With RPBE//r2SCAN+rVV10, we obtain for the reaction BCl3(g) → BCl2* + Cl* (dissociative adsorption) at two bonded surface atoms (bare Si and bare Si) on otherwise H-covered Si(110) (1.25 nm² cell) (remark: not checked against measurements) an adsorption energy before reaction, E(adsorbed) − E(separated) of 0.21 eV and a reaction energy ΔE, separated reactants → product of -1.27 eV.

Calculations on the etch step (*O)3Si(OH) + HF(g) → (*O)2SiF(OH) + *OH (HF breaking the Si-O back bond, with a neighbouring group of the surface as the proton's relay) on amorphous SiO2 with 1.4 free OH per nm² (at the Si that starts bonded to O at 1.62, O at 1.63, O at 1.65 and O at 1.66 Å, whose 1.63 Å bond breaks, 1.45 nm² cell) with HSE06-D3(BJ)//r2SCAN+rVV10 with a ωB97M-V cluster correction (remark: not checked against measurements; one patch of a glass that a learned potential made; one site of one small amorphous model; the surface is metastable, as it has a lower form) yield an E_ads = E(surface + reactant) − E(surface) − E(reactant) of -0.36 eV.